{"formula": "SiC7", "sg": "P-43m", "case": "+1.6% biaxial strain in the (001) plane", "xc": "DFT (PBEsol)", "softest optical mode frequency at q = 0 (negative if unstable) [1/cm]": 516.7}
{"formula": "vacancy-ordered double perovskite SnRb2Cl6", "sg": "Fm-3m, no. 225", "xc": "PET-OMAD-S (machine-learned potential)", "softest optical mode frequency at q = 0 (negative if unstable) [1/cm]": 23.49}